Relaxed structures from a DFT study of Al on Si's site next to B on Si's site in HfSiO4 (I41/amd)

They can include metastable forms and reference structures, such as a clean host or a free molecule. Learned potentials proposed many of the starting structures, and made any amorphous part.

A periodic cell (AlBHf30O120Si28), relaxed in HSE06:
180
Lattice="9.8859 3.2953 8.9375 3.2953 -9.8859 -8.9375 -3.2953 9.8859 -8.9375" pbc="T T T"
O -0.002 1.234 -15.974
Si -0.005 0.042 -14.886
O 1.19 -3.343 -14.52
O 1.213 0.016 -13.826
Hf 3.303 0.006 -13.409
Si 0.009 3.302 -13.409
O 3.277 -2.086 -13.003
O 3.321 2.084 -13.004
O 0.002 2.085 -12.337
O 0.003 4.51 -12.327
Si 3.287 -3.295 -11.921
Hf 0.002 0 -11.922
Si 3.305 3.294 -11.924
O 2.084 0.004 -11.511
O 4.504 -0.012 -11.501
O -2.078 6.574 -11.477
O 2.081 3.292 -10.855
O 2.082 -3.29 -10.84
O 4.502 -3.291 -10.846
O 4.491 3.287 -10.821
Si 3.305 -6.569 -10.426
Si 3.293 -0.002 -10.429
Hf 0.02 3.295 -10.438
Hf 6.587 3.294 -10.446
O 6.593 -1.223 -9.996
O 0.016 1.214 -10.031
O 6.593 1.204 -9.967
O -0.002 5.376 -10.01
O 3.293 -1.213 -9.35
O 3.305 -7.78 -9.348
O 3.307 -5.362 -9.345
O 3.292 1.206 -9.348
O 3.285 5.367 -9.341
Hf 3.287 -9.84 -8.962
Si 0.012 -0.007 -8.966
Hf 3.299 -3.287 -8.93
Si 6.594 -0.015 -8.918
Hf 3.299 3.285 -8.935
Si -0.006 6.589 -8.938
O 1.215 -3.288 -8.523
O 5.393 -3.29 -8.523
O 1.197 3.298 -8.528
O 5.369 3.283 -8.508
O 7.816 3.289 -8.507
O 5.381 -6.583 -7.869
O 1.211 0 -7.875
O 7.819 -0.013 -7.85
O -1.229 6.594 -7.867
O 1.2 6.582 -7.854
O 5.384 -0.021 -7.839
Si 6.622 -3.293 -7.46
Si -0.029 3.3 -7.463
Hf 3.304 -6.567 -7.438
Hf 3.288 -0.001 -7.444
Si 6.591 3.289 -7.448
Hf 3.293 6.568 -7.44
O 3.301 -4.496 -7.028
O 3.301 -2.078 -7.03
O 3.288 2.075 -7.03
O 9.886 2.115 -7.029
O 3.287 4.498 -7.027
O 6.62 -4.502 -6.384
O 6.631 -2.086 -6.377
O -0.028 2.091 -6.389
O 6.599 2.076 -6.365
O -0.039 4.509 -6.381
O 6.586 4.502 -6.369
O -0.014 8.667 -6.38
Hf 6.623 -6.587 -5.991
Hf 6.58 -0.01 -5.953
Si 3.278 3.285 -5.952
Hf 0.006 6.586 -5.959
Hf 6.592 6.594 -5.963
Si 3.31 -3.286 -5.948
O 8.692 -0.046 -5.576
O 4.513 -6.58 -5.547
O 2.079 0 -5.549
O 4.508 -0.006 -5.537
O 2.079 6.584 -5.542
O 4.506 6.584 -5.538
O 8.675 6.598 -5.537
O 2.093 -3.289 -4.873
O 4.53 -3.29 -4.883
O 2.059 3.291 -4.887
O 4.496 3.285 -4.877
O 8.667 3.308 -4.881
O 2.08 9.874 -4.887
O 8.74 -3.298 -4.823
Hf 6.638 -3.306 -4.478
Si 3.286 -0.003 -4.472
Si 9.885 -0.027 -4.468
Hf -0.049 3.292 -4.478
Hf 6.58 3.293 -4.465
Si 3.293 6.592 -4.464
O 6.614 -5.378 -4.061
O 6.601 -1.217 -4.063
O -0.023 1.217 -4.067
O -0.012 5.38 -4.062
O 6.589 5.374 -4.069
O 6.594 7.809 -4.069
O 6.603 1.21 -4.049
O 3.287 -1.214 -3.392
O 9.889 -1.205 -3.368
O 3.298 1.21 -3.398
O 9.882 1.217 -3.43
O 3.292 5.375 -3.396
O 3.293 7.801 -3.389
O 9.884 -5.342 -3.262
Hf 3.306 -3.295 -2.979
Si 6.594 -0.01 -2.982
Hf 3.28 3.294 -2.986
Si 6.591 6.592 -3.014
Hf 9.885 -3.333 -2.918
Hf 3.298 9.923 -2.946
O 5.373 -3.307 -2.566
O 11.976 -3.276 -2.55
O 1.209 3.304 -2.575
O 7.791 -3.293 -2.549
O 5.376 3.318 -2.544
O 7.799 3.319 -2.544
O 5.389 9.856 -2.536
O 1.214 0.011 -1.919
O 5.377 -0.02 -1.911
O 7.802 -0.016 -1.902
O 5.389 6.59 -1.924
O 7.796 6.591 -1.925
Si 6.578 -3.313 -1.486
Hf 3.291 -0.001 -1.499
Hf 9.89 -0.009 -1.496
Si 6.588 3.3 -1.464
Hf 3.277 6.595 -1.503
Si 6.598 9.88 -1.463
O 3.295 -2.084 -1.073
O 3.27 2.08 -1.096
O 9.907 2.079 -1.107
O 3.277 4.512 -1.091
O 9.888 -4.51 -1.001
O 9.885 -2.073 -1.043
O 6.576 -2.102 -0.407
O 6.587 2.051 -0.428
O 6.595 11.114 -0.402
O 6.591 4.495 -0.336
O 6.596 8.69 -0.331
Hf 6.591 6.589 -0.107
Si 9.888 -3.282 0.032
Hf 6.591 -0.042 -0.017
Si 3.284 3.294 -0.024
O 2.075 -0.001 0.407
O 4.507 -0.008 0.407
O 8.671 0.001 0.413
O 4.528 6.591 0.383
O 8.655 6.595 0.381
O 4.516 3.278 1.013
O 8.668 3.275 1.011
O 8.67 -3.28 1.101
O 11.104 -3.272 1.102
Si 3.291 -0.005 1.481
Si 9.887 0.002 1.488
Hf 6.591 3.139 1.508
Hf 6.589 10.024 1.498
O 6.591 -1.243 1.909
O 6.593 1.153 1.89
O 6.591 5.891 2.014
O 6.591 7.388 2.048
O 9.889 -1.206 2.569
O 3.3 1.207 2.554
O 9.885 1.214 2.563
Hf 9.857 3.302 2.944
Si 6.596 -0.047 2.997
O 5.363 3.348 3.246
O 7.822 3.351 3.245
B 6.59 6.605 3.35
O 7.812 -0.008 4.06
O 7.736 6.586 4.114
Hf 9.889 0.01 4.471
Al 6.593 3.322 4.467
O 9.863 2.083 4.881
O 6.597 2.038 5.626
Si 9.879 3.302 5.948
O 8.691 3.306 7.052

A periodic cell (AlBHf30O120Si28, charge -1, net moment 1 μB), relaxed in HSE06:
180
Lattice="9.8859 3.2953 8.9375 3.2953 -9.8859 -8.9375 -3.2953 9.8859 -8.9375" pbc="T T T"
O -0.006 1.204 -15.972
O 1.215 -3.285 -14.472
O 1.208 0.001 -13.819
Hf 3.298 0.006 -13.407
Si 0.002 3.296 -13.412
O 3.297 -2.081 -12.994
O 3.299 2.082 -12.998
O -0.006 2.086 -12.333
O 0.001 4.507 -12.332
Si 3.295 -3.296 -11.921
Si 3.299 3.3 -11.927
O 2.083 0.003 -11.506
O 4.505 -0.01 -11.496
O -2.072 6.581 -11.49
O 2.076 3.303 -10.858
O 2.087 -3.289 -10.842
O 4.507 -3.298 -10.845
O 4.49 3.29 -10.828
Si 3.277 -6.594 -10.442
Si 3.292 -0.003 -10.425
Hf 0.001 3.293 -10.436
Hf 6.589 3.305 -10.45
O 6.6 -1.226 -9.986
O 0.021 1.216 -10.027
O 6.596 1.205 -9.96
O -0.003 5.371 -10.007
O 3.276 -7.804 -9.36
O 3.279 -5.38 -9.363
O 3.311 5.38 -9.361
O 3.293 -1.216 -9.349
O 3.29 1.209 -9.348
Si 0.011 -0.001 -8.956
Hf 3.297 -3.299 -8.939
Si 6.595 -0.013 -8.91
Hf 3.3 3.294 -8.944
Hf 9.872 3.282 -8.936
Si -0.001 6.587 -8.935
O 1.218 -3.3 -8.523
O 5.388 -3.293 -8.532
O 1.203 3.3 -8.536
O 5.364 3.294 -8.508
O 7.804 3.293 -8.506
O 5.365 -6.592 -7.879
O 1.216 -0.002 -7.872
O -1.21 6.58 -7.854
O 1.217 6.594 -7.867
O 5.376 -0.011 -7.842
O 7.807 -0.024 -7.833
Hf 3.29 -6.597 -7.45
Hf 3.301 6.585 -7.451
Si 6.591 -3.293 -7.447
Hf 3.291 -0.002 -7.439
Si 0.001 3.297 -7.449
Si 6.584 3.296 -7.444
O 3.305 -4.51 -7.037
O 3.304 -2.088 -7.033
O 3.283 2.082 -7.031
O 9.882 2.066 -7.023
O 3.284 4.507 -7.034
O 6.585 -4.506 -6.379
O 6.58 -2.077 -6.378
O 0.005 2.086 -6.379
O 6.582 2.086 -6.361
O 0.012 4.516 -6.385
O 6.582 4.509 -6.362
O -0.001 8.669 -6.376
Hf 6.613 -6.594 -5.989
Si 3.314 -3.299 -5.955
Si 3.275 3.295 -5.955
Si 9.878 3.285 -5.957
Hf 0.003 6.592 -5.958
Hf 6.589 6.594 -5.954
Hf 6.589 0.005 -5.949
O 4.504 -6.592 -5.55
O 2.083 -0.006 -5.546
O 4.508 0.002 -5.537
O 8.671 0.012 -5.527
O 2.083 6.594 -5.545
O 4.507 6.59 -5.541
O 8.669 6.59 -5.542
O 8.743 -3.231 -4.976
O 2.097 -3.3 -4.879
O 4.53 -3.296 -4.883
O 2.058 3.298 -4.885
O 4.492 3.296 -4.877
O 8.665 3.298 -4.875
O 2.08 9.885 -4.884
Hf 6.659 -3.293 -4.504
Si 3.29 -0.002 -4.47
Si 9.888 0.006 -4.458
Hf -0.071 3.296 -4.502
Hf 6.579 3.306 -4.454
Si 3.293 6.599 -4.466
O 6.618 -5.374 -4.066
O 6.596 -1.205 -4.06
O -0.033 1.213 -4.064
O -0.006 5.381 -4.063
O 6.584 1.225 -4.04
O 6.587 5.386 -4.041
O 6.594 7.806 -4.046
O 3.296 -1.215 -3.392
O 9.889 -1.19 -3.377
O 3.294 1.211 -3.396
O 9.883 1.227 -3.394
O 3.293 5.38 -3.398
O 3.295 7.804 -3.386
O 9.883 -5.334 -3.302
Hf 3.315 -3.297 -2.983
Hf 9.884 -3.323 -3.04
Si 6.589 0.002 -2.978
Hf 3.269 3.297 -2.988
Hf 9.882 3.297 -2.98
Si 6.591 6.598 -2.963
Hf 3.3 9.925 -2.943
O 5.386 -3.299 -2.569
O 7.809 -3.284 -2.597
O 11.957 -3.287 -2.596
O 1.194 3.291 -2.577
O 5.368 3.327 -2.542
O 7.794 3.329 -2.539
O 5.392 9.867 -2.547
O 1.214 0.001 -1.917
O 5.374 -0.008 -1.905
O 7.799 0.004 -1.901
O 5.38 6.601 -1.885
O 7.803 6.601 -1.887
Si 6.604 -3.297 -1.506
Hf 3.287 -0.002 -1.495
Hf 9.888 -0.013 -1.495
Si 6.58 3.329 -1.457
Hf 3.297 6.594 -1.5
Si 6.603 9.883 -1.473
O 3.296 -2.088 -1.075
O 9.884 -2.074 -1.07
O 3.271 2.08 -1.094
O 9.9 2.081 -1.089
O 3.263 4.512 -1.094
O 9.883 -4.51 -1.033
O 6.605 -2.086 -0.425
O 6.582 2.082 -0.417
O 6.599 8.67 -0.382
O 6.598 11.089 -0.398
O 6.585 4.527 -0.345
Si 9.885 -3.285 0.003
Hf 6.591 -0.01 -0.008
Si 3.274 3.297 -0.024
Hf 6.591 6.63 0.054
O 2.078 -0.008 0.406
O 4.505 -0.004 0.408
O 8.674 -0.001 0.416
O 4.528 6.559 0.442
O 8.656 6.561 0.439
O 4.499 3.302 1.022
O 8.672 3.302 1.025
O 8.674 -3.278 1.089
O 11.095 -3.279 1.089
Si 3.29 -0.007 1.483
Si 9.89 -0.005 1.489
Hf 6.587 3.222 1.522
Hf 6.592 9.835 1.538
O 6.591 -1.229 1.907
O 6.592 1.174 1.887
O 6.591 7.748 2.002
O 6.59 5.461 2.1
O 9.889 -1.211 2.572
O 3.284 1.205 2.555
O 9.898 1.207 2.561
Si 6.594 -0.021 2.99
Hf 9.856 3.291 2.954
B 6.59 6.754 3.075
O 5.335 3.277 3.272
O 7.84 3.278 3.274
O 7.732 6.653 3.961
O 7.811 -0.001 4.057
Hf 9.891 0.003 4.476
Al 6.587 3.3 4.462
O 9.88 2.078 4.884
O 6.59 2.039 5.643
Si 9.878 3.297 5.952
O 8.686 3.287 7.05

A periodic cell (AlBHf30O120Si28, charge -2), relaxed in HSE06:
180
Lattice="9.8859 3.2953 8.9375 3.2953 -9.8859 -8.9375 -3.2953 9.8859 -8.9375" pbc="T T T"
O -0.004 1.195 -15.971
O 1.219 -3.29 -14.471
O 1.209 -0.008 -13.82
Hf 3.302 0.006 -13.406
Si 0.006 3.292 -13.412
O 3.299 -2.083 -12.994
O 3.293 2.079 -12.992
O 0.001 2.079 -12.338
O 0.007 4.505 -12.336
Si 3.295 -3.3 -11.922
Si 3.295 3.299 -11.925
O 2.083 -0.001 -11.505
O 4.504 -0.01 -11.496
O -2.068 6.566 -11.485
O 2.076 3.304 -10.853
O 2.085 -3.291 -10.844
O 4.506 -3.303 -10.846
O 4.489 3.29 -10.828
Si 3.272 -6.602 -10.443
Si 3.293 -0.003 -10.424
Hf -0.011 3.295 -10.432
Hf 6.59 3.307 -10.445
O 6.584 -1.22 -9.992
O 0.024 1.212 -10.029
O 6.597 1.207 -9.953
O 0.014 5.378 -10.014
O 3.271 -7.812 -9.359
O 3.272 -5.387 -9.364
O 3.317 5.392 -9.359
O 3.293 -1.217 -9.348
O 3.293 1.209 -9.348
Si 0.01 -0.003 -8.955
Hf 3.295 -3.303 -8.941
Si 6.593 -0.015 -8.908
Hf 3.301 3.302 -8.946
Si 0.004 6.589 -8.937
O 1.218 -3.299 -8.521
O 5.366 -3.294 -8.525
O 1.224 3.3 -8.529
O 5.365 3.292 -8.506
O 7.807 3.287 -8.502
O 5.359 -6.597 -7.885
O 1.22 -0.008 -7.877
O -1.204 6.576 -7.855
O 1.221 6.597 -7.868
O 5.374 -0.014 -7.839
O 7.804 -0.03 -7.831
Hf 3.29 -6.603 -7.451
Si 6.581 -3.292 -7.451
Si 0.01 3.297 -7.454
Hf 3.306 6.605 -7.453
Hf 3.288 -0.002 -7.438
Si 6.585 3.294 -7.443
O 3.3 -4.514 -7.035
O 3.301 -2.089 -7.031
O 3.286 2.085 -7.032
O 9.885 2.054 -7.025
O 3.287 4.516 -7.034
O 6.572 -4.508 -6.387
O 6.583 -2.079 -6.376
O 0.017 2.083 -6.387
O 6.581 2.083 -6.361
O 0.008 4.514 -6.385
O 6.583 4.508 -6.363
O 0.002 8.669 -6.376
Hf 6.621 -6.59 -5.99
Si 3.317 -3.302 -5.953
Si 3.27 3.301 -5.957
Si 9.881 3.272 -5.96
Hf 0.003 6.588 -5.959
Hf 6.591 0 -5.946
Hf 6.59 6.594 -5.949
O 4.504 -6.597 -5.554
O 2.083 -0.007 -5.548
O 4.509 0.001 -5.535
O 8.671 0.008 -5.527
O 2.083 6.601 -5.548
O 4.506 6.597 -5.542
O 8.671 6.585 -5.541
O 8.743 -3.299 -4.977
O 2.099 -3.303 -4.877
O 4.533 -3.297 -4.883
O 2.055 3.299 -4.887
O 4.49 3.298 -4.882
O 8.666 3.291 -4.88
O 2.082 9.898 -4.882
Hf 6.69 -3.3 -4.51
Si 3.288 -0.003 -4.47
Si 9.889 0 -4.461
Hf -0.102 3.285 -4.511
Hf 6.577 3.306 -4.455
Si 3.292 6.602 -4.468
O 6.607 -5.375 -4.063
O 6.603 -1.206 -4.057
O -0.021 1.206 -4.06
O -0.01 5.377 -4.065
O 6.583 1.221 -4.042
O 6.585 5.383 -4.045
O 6.594 7.798 -4.046
O 3.295 -1.215 -3.392
O 9.889 -1.193 -3.38
O 3.291 1.211 -3.398
O 9.886 1.223 -3.398
O 3.288 5.379 -3.406
O 3.291 7.806 -3.39
O 9.884 -5.353 -3.284
Hf 9.885 -3.333 -3.091
Hf 3.324 -3.3 -2.985
Si 6.59 0.001 -2.974
Hf 3.261 3.299 -2.993
Hf 9.882 3.294 -2.981
Si 6.591 6.592 -2.952
Hf 3.303 9.922 -2.942
O 5.39 -3.288 -2.564
O 7.815 -3.279 -2.595
O 11.952 -3.292 -2.596
O 1.192 3.285 -2.573
O 5.365 3.32 -2.554
O 7.792 3.32 -2.551
O 5.395 9.85 -2.541
O 1.218 -0.004 -1.912
O 5.374 -0.002 -1.905
O 7.802 0.012 -1.899
O 5.368 6.592 -1.898
O 7.815 6.591 -1.901
Si 6.61 -3.28 -1.503
Hf 3.291 -0.001 -1.493
Hf 9.886 -0.02 -1.495
Si 6.577 3.32 -1.467
Hf 3.308 6.596 -1.497
Si 6.607 9.858 -1.464
O 3.296 -2.083 -1.073
O 9.887 -2.07 -1.066
O 3.274 2.08 -1.093
O 9.897 2.079 -1.09
O 3.259 4.51 -1.098
O 9.884 -4.517 -1.022
O 6.609 -2.07 -0.419
O 6.581 2.091 -0.421
O 6.584 4.532 -0.382
O 6.601 8.651 -0.368
O 6.601 11.076 -0.401
Si 9.887 -3.284 -0.001
Hf 6.594 0.033 0.013
Si 3.275 3.298 -0.024
Hf 6.579 13.151 0.003
Hf 6.59 6.584 0.149
O 2.079 -0.009 0.409
O 4.503 0 0.41
O 8.678 0.003 0.42
O 4.487 6.591 0.408
O 8.694 6.591 0.406
O 4.493 3.309 1.028
O 8.678 3.306 1.032
O 8.677 -3.273 1.091
O 11.095 -3.279 1.091
Si 3.29 -0.005 1.486
Si 9.893 -0.003 1.493
Hf 6.593 9.793 1.538
Hf 6.587 3.381 1.55
O 6.592 -1.203 1.912
O 6.593 1.219 1.894
O 6.59 5.465 1.995
O 6.592 7.739 2.01
O 9.891 -1.212 2.575
O 3.279 1.205 2.559
O 9.905 1.206 2.566
Si 6.596 0.021 2.985
Hf 9.848 3.292 2.954
B 6.591 6.59 2.986
O 5.324 3.283 3.299
O 7.851 3.283 3.302
O 7.732 6.586 3.96
O 7.812 0.01 4.061
Hf 9.892 -0.004 4.483
Al 6.587 3.29 4.472
O 9.888 2.069 4.892
O 6.592 2.031 5.652
Si 9.883 3.291 5.955
O 8.691 3.279 7.053

A periodic cell (AlBHf30O120Si28), relaxed in DD-r2SCAN (26.9% exact exchange):
180
Lattice="9.8282 3.2761 8.9057 3.2761 -9.8282 -8.9057 -3.2761 9.8282 -8.9057" pbc="T T T"
O -0.002 1.223 -15.914
Si -0.004 0.035 -14.835
O 1.185 -3.331 -14.463
O 1.208 0.013 -13.781
Hf 3.283 0.004 -13.362
Si 0.009 3.28 -13.362
O 3.257 -2.074 -12.953
O 3.302 2.069 -12.954
O 0.002 2.069 -12.297
O 0.003 4.483 -12.288
Si 3.269 -3.277 -11.878
Hf 0.002 -0.002 -11.881
Si 3.287 3.273 -11.882
O 2.071 0.003 -11.466
O 4.48 -0.015 -11.457
O -2.064 6.535 -11.433
O 2.069 -3.273 -10.805
O 4.478 -3.273 -10.811
O 2.068 3.272 -10.821
O 4.467 3.267 -10.786
Si 3.286 -6.533 -10.389
Si 3.274 -0.004 -10.392
Hf 0.02 3.274 -10.401
Hf 6.549 3.274 -10.409
O 6.555 -1.219 -9.957
O 0.016 1.207 -9.992
O -0.002 5.341 -9.971
O 6.555 1.198 -9.928
O 3.286 -7.739 -9.319
O 3.288 -5.331 -9.315
O 3.274 -1.209 -9.321
O 3.273 1.199 -9.319
O 3.266 5.334 -9.312
Hf 3.268 -9.788 -8.929
Hf 3.281 -3.269 -8.899
Si 0.012 -0.008 -8.933
Si 6.555 -0.016 -8.887
Hf 3.28 3.265 -8.904
Si -0.005 6.549 -8.906
O 1.211 -3.27 -8.489
O 5.361 -3.272 -8.489
O 1.193 3.278 -8.494
O 5.337 3.262 -8.474
O 7.772 3.267 -8.473
O 1.206 -0.002 -7.851
O 5.349 -6.547 -7.845
O 5.351 -0.022 -7.815
O 7.775 -0.017 -7.826
O 1.195 6.543 -7.831
O -1.223 6.551 -7.843
Hf 3.285 -6.533 -7.412
Si 6.584 -3.275 -7.434
Hf 3.27 -0.003 -7.418
Si -0.029 3.279 -7.437
Si 6.552 3.268 -7.422
Hf 3.274 6.531 -7.415
O 3.282 -4.474 -6.999
O 3.282 -2.066 -7.001
O 3.268 2.06 -7.002
O 9.829 2.093 -6.999
O 3.268 4.473 -6.998
O 6.58 -4.479 -6.366
O 6.592 -2.074 -6.358
O -0.026 2.076 -6.37
O -0.038 4.483 -6.363
O 6.548 4.476 -6.351
O -0.015 8.613 -6.362
O 6.562 2.06 -6.347
Hf 6.583 -6.55 -5.969
Si 3.291 -3.269 -5.928
Hf 6.542 -0.011 -5.932
Si 3.26 3.265 -5.932
Hf 0.006 6.546 -5.938
Hf 6.554 6.554 -5.942
O 8.64 -0.053 -5.552
O 4.489 -6.544 -5.523
O 2.066 -0.001 -5.525
O 4.484 -0.007 -5.513
O 2.066 6.545 -5.519
O 4.482 6.545 -5.515
O 8.623 6.556 -5.514
O 2.08 -3.271 -4.86
O 4.505 -3.272 -4.87
O 2.046 3.271 -4.873
O 4.472 3.265 -4.864
O 8.615 3.286 -4.868
O 2.067 9.815 -4.874
O 8.686 -3.278 -4.812
Hf 6.598 -3.287 -4.462
Si 3.268 -0.004 -4.456
Si 9.828 -0.031 -4.452
Hf -0.047 3.271 -4.463
Hf 6.542 3.272 -4.45
Si 3.274 6.553 -4.449
O 6.551 5.34 -4.051
O 6.556 7.763 -4.052
O 6.574 -5.346 -4.042
O 6.562 -1.212 -4.044
O -0.021 1.21 -4.048
O 6.566 1.203 -4.031
O -0.01 5.345 -4.044
O 3.269 -1.21 -3.384
O 9.831 -1.202 -3.359
O 3.279 1.204 -3.39
O 9.825 1.208 -3.423
O 3.273 5.341 -3.389
O 3.274 7.756 -3.381
O 9.827 -5.31 -3.254
Hf 3.287 -3.277 -2.968
Si 6.556 -0.011 -2.971
Hf 3.262 3.274 -2.975
Si 6.553 6.552 -3.004
Hf 9.828 -3.312 -2.908
Hf 3.279 9.862 -2.937
O 5.341 -3.289 -2.553
O 1.205 3.283 -2.561
O 7.748 -3.274 -2.536
O 11.905 -3.258 -2.537
O 5.344 3.297 -2.531
O 7.756 3.298 -2.531
O 5.356 9.797 -2.524
O 1.209 0.007 -1.916
O 5.345 -0.019 -1.908
O 7.759 -0.016 -1.899
O 5.355 6.55 -1.923
O 7.753 6.551 -1.924
Si 6.54 -3.293 -1.481
Hf 3.272 -0.003 -1.493
Hf 9.833 -0.01 -1.49
Si 6.55 3.279 -1.459
Hf 3.259 6.555 -1.498
Si 6.559 9.821 -1.459
O 3.276 -2.071 -1.065
O 3.253 2.065 -1.087
O 9.849 2.064 -1.099
O 3.258 4.486 -1.084
O 9.831 -4.487 -0.994
O 9.828 -2.061 -1.035
O 6.538 -2.088 -0.41
O 6.549 2.038 -0.428
O 6.557 11.046 -0.403
O 6.553 4.469 -0.341
O 6.558 8.635 -0.337
Hf 6.553 6.549 -0.108
Si 9.83 -3.265 0.032
Hf 6.553 -0.04 -0.016
Si 3.265 3.274 -0.024
O 2.062 -0.003 0.409
O 4.482 -0.008 0.409
O 8.62 0.001 0.416
O 4.504 6.551 0.385
O 8.603 6.554 0.383
O 4.492 3.261 1.006
O 8.615 3.257 1.004
O 8.618 -3.262 1.093
O 11.041 -3.255 1.093
Si 3.272 -0.006 1.476
Si 9.83 0.001 1.482
Hf 6.553 3.131 1.504
Hf 6.551 9.951 1.493
O 6.553 -1.235 1.905
O 6.555 1.153 1.888
O 6.553 5.851 2.007
O 6.553 7.344 2.033
O 3.281 1.201 2.541
O 9.828 1.207 2.549
O 9.832 -1.202 2.555
Hf 9.802 3.282 2.934
Si 6.558 -0.043 2.985
O 5.33 3.334 3.239
O 7.779 3.336 3.238
B 6.552 6.563 3.336
O 7.768 -0.008 4.041
O 7.694 6.549 4.093
Hf 9.832 0.008 4.455
Al 6.555 3.303 4.451
O 9.806 2.068 4.868
O 6.559 2.025 5.601
Si 9.821 3.282 5.927
O 8.64 3.284 7.023

A periodic cell (AlBHf30O120Si28, charge -1, net moment 1 μB), relaxed in DD-r2SCAN (26.9% exact exchange):
180
Lattice="9.8282 3.2761 8.9057 3.2761 -9.8282 -8.9057 -3.2761 9.8282 -8.9057" pbc="T T T"
O -0.003 1.198 -15.911
O 1.212 -3.265 -14.415
O 1.204 0.001 -13.774
Hf 3.28 0.005 -13.359
Si 0.004 3.277 -13.364
O 3.279 -2.067 -12.944
O 3.28 2.068 -12.947
O -0.005 2.072 -12.294
O 0.002 4.483 -12.292
Si 3.278 -3.276 -11.878
Si 3.281 3.281 -11.885
O 2.071 0.002 -11.461
O 4.482 -0.011 -11.451
O -2.056 6.542 -11.445
O 2.075 -3.27 -10.807
O 4.485 -3.279 -10.81
O 2.064 3.283 -10.823
O 4.466 3.27 -10.793
Si 3.26 -6.556 -10.404
Si 3.275 -0.003 -10.388
Hf 0.003 3.273 -10.399
Hf 6.552 3.285 -10.415
O 0.022 1.211 -9.988
O -0.002 5.337 -9.967
O 6.564 -1.22 -9.947
O 6.559 1.201 -9.922
O 3.259 -7.761 -9.33
O 3.263 -5.347 -9.333
O 3.275 -1.211 -9.319
O 3.271 1.203 -9.319
O 3.292 5.346 -9.331
Hf 3.28 -3.28 -8.907
Si 0.012 0 -8.924
Si 6.558 -0.012 -8.879
Hf 3.281 3.274 -8.912
Hf 9.816 3.263 -8.905
Si 0 6.549 -8.904
O 1.214 -3.281 -8.489
O 5.357 -3.275 -8.497
O 1.198 3.279 -8.502
O 5.332 3.274 -8.475
O 7.762 3.273 -8.473
O 5.335 -6.554 -7.854
O 1.211 -0.002 -7.848
O 5.344 -0.01 -7.819
O 7.765 -0.022 -7.81
O -1.204 6.543 -7.83
O 1.213 6.555 -7.843
Hf 3.273 -6.559 -7.424
Si 6.556 -3.274 -7.42
Hf 3.273 -0.002 -7.414
Si 0.001 3.278 -7.422
Si 6.546 3.277 -7.419
Hf 3.283 6.544 -7.425
O 3.289 -4.485 -7.008
O 3.287 -2.074 -7.004
O 3.264 2.068 -7.003
O 9.826 2.052 -6.994
O 3.265 4.481 -7.005
O 6.552 -4.481 -6.36
O 6.543 -2.063 -6.36
O 0.003 2.072 -6.36
O 0.013 4.492 -6.367
O 0 8.617 -6.358
O 6.545 2.072 -6.343
O 6.545 4.484 -6.344
Hf 6.576 -6.556 -5.966
Si 3.298 -3.28 -5.933
Hf 6.552 0.004 -5.928
Si 3.256 3.275 -5.934
Si 9.823 3.266 -5.936
Hf 0.004 6.553 -5.936
Hf 6.552 6.555 -5.933
O 4.481 -6.554 -5.526
O 2.07 -0.006 -5.522
O 4.485 0.002 -5.514
O 8.62 0.012 -5.503
O 2.07 6.555 -5.522
O 4.484 6.551 -5.517
O 8.619 6.552 -5.518
O 8.691 -3.204 -4.957
O 2.086 -3.281 -4.866
O 4.509 -3.277 -4.87
O 2.044 3.278 -4.872
O 4.468 3.276 -4.865
O 8.614 3.278 -4.863
O 2.068 9.825 -4.871
Hf 6.622 -3.273 -4.487
Si 3.272 -0.003 -4.455
Hf -0.07 3.277 -4.485
Si 3.276 6.56 -4.451
Si 9.831 0.007 -4.442
Hf 6.542 3.285 -4.44
O 6.581 -5.341 -4.047
O 6.557 -1.201 -4.042
O -0.03 1.208 -4.045
O 6.547 1.218 -4.023
O -0.003 5.348 -4.044
O 6.55 5.351 -4.024
O 6.557 7.761 -4.029
O 3.278 -1.21 -3.385
O 9.833 -1.182 -3.367
O 3.276 1.205 -3.389
O 9.827 1.223 -3.386
O 3.276 5.347 -3.39
O 3.278 7.759 -3.379
O 9.827 -5.301 -3.295
Hf 3.297 -3.278 -2.972
Hf 9.828 -3.3 -3.026
Si 6.551 0.001 -2.968
Hf 3.252 3.277 -2.978
Hf 9.826 3.279 -2.97
Si 6.554 6.559 -2.954
Hf 3.283 9.866 -2.934
O 5.354 -3.281 -2.556
O 7.766 -3.265 -2.582
O 11.888 -3.267 -2.581
O 1.191 3.272 -2.563
O 5.336 3.304 -2.532
O 7.752 3.306 -2.529
O 5.36 9.808 -2.535
O 1.211 0.001 -1.914
O 5.342 -0.009 -1.902
O 7.757 0.003 -1.899
O 5.349 6.563 -1.883
O 7.76 6.563 -1.885
Si 6.566 -3.279 -1.5
Hf 3.269 -0.003 -1.49
Hf 9.832 -0.012 -1.49
Si 6.543 3.306 -1.455
Hf 3.279 6.555 -1.495
Si 6.566 9.825 -1.468
O 3.278 -2.074 -1.068
O 9.829 -2.061 -1.062
O 3.254 2.066 -1.086
O 9.844 2.067 -1.081
O 3.247 4.487 -1.087
O 9.827 -4.485 -1.026
O 6.567 -2.074 -0.427
O 6.545 2.065 -0.421
O 6.548 4.5 -0.357
O 6.562 8.618 -0.384
O 6.561 11.026 -0.401
Si 9.829 -3.266 0.003
Hf 6.555 -0.012 -0.008
Si 3.258 3.278 -0.024
Hf 6.554 6.588 0.047
O 2.066 -0.008 0.409
O 4.482 -0.005 0.411
O 8.624 -0.002 0.418
O 4.506 6.519 0.444
O 8.603 6.52 0.442
O 4.478 3.283 1.013
O 8.619 3.284 1.016
O 8.623 -3.26 1.08
O 11.034 -3.26 1.081
Si 3.272 -0.007 1.477
Si 9.834 -0.005 1.483
Hf 6.55 3.197 1.513
Hf 6.555 9.779 1.531
O 6.554 -1.226 1.904
O 6.555 1.164 1.882
O 6.555 7.707 2
O 6.553 5.411 2.073
O 3.266 1.2 2.541
O 9.842 1.201 2.548
O 9.833 -1.207 2.558
Hf 9.801 3.272 2.944
Si 6.557 -0.024 2.979
B 6.553 6.744 3.082
O 5.304 3.256 3.263
O 7.798 3.257 3.265
O 7.691 6.623 3.948
O 7.769 -0.004 4.038
Al 6.55 3.282 4.444
Hf 9.835 0.003 4.459
O 9.826 2.064 4.87
O 6.554 2.026 5.617
Si 9.822 3.278 5.931
O 8.636 3.268 7.021
